Computed values

indium aluminum oxide (InAlO3) (P63/mmc), (10-10) face, 5.6 Å film by PBE+D3 (remark: doubtful: it includes the strain energy of another functional's geometry) → surface energy per unit area 1.14 J/m2
beryllium iron nickel silicide (BeFeNiSi) (F-43m), (110) face, 3.8 Å film by DFT (PBE) (remark: doubtful: it includes the strain energy of another functional's geometry) → surface energy per unit area 2.50 J/m2